Formula	System	Theory	Remark	Vertical transition level relative to the a-ZrO<sub>2</sub> valence band maximum, q = 0 → +1 [eV]	Ionic relaxation energy in charge state +1 after a vertical transition from charge state 0 [eV]	1D configuration coordinate offset ΔQ, charge states +1/0 [amu^½ Å]
H_i point defect near the interface of a-ZrO<sub>2</sub> on a-Al<sub>2</sub>O<sub>3</sub>	d = 1.4 Å from interface 2 into a-Al<sub>2</sub>O<sub>3</sub>, bonding: 1 O (q = +1), 1 Zr (q = -1)	hybrid DFT (HSE06)	one site in one model; a metastable level; includes a wider rearrangement of the stack; the H stays a proton, with its electrons on the stack's own atoms; its depth differs with its charge; this method missed its lab check; includes rebonding	3.38	1.46	13.7